Within r2SCAN+rVV10, the reaction N-SiCl3* + H → N-SiCl2* + HCl (ligand's removal by a hydrogen atom; following N-H* + SiCl4 → N-SiCl3* + HCl; the grafted Si is bonded to one NH of the surface) on β-Si3N4(0001) with 6.0 NH2 and 6.0 NH per nm² (1.50 nm² cell) is found to have a Bader partial charge of the reacting silicon atom at the transition state of 2.66 e, a Bader partial charge of the reacting chlorine atom at the transition state of -0.48 e and a Bader partial charge of the reacting hydrogen atom at the transition state of 0.10 e. Within r²SCAN, Cl at the Σ13 (320)[001] symmetric tilt grain boundary in fcc Cu (substituting for Cu, 4.34 solute atoms per nm²) (remark: the solute changed the boundary's structure) is found to have a shortest chlorine-copper distance of 2.26 Å, a Q_Bader of solute Cl of -0.61 e and a Δδn (normal expansion, relative to clean GB) of 0.47 Å.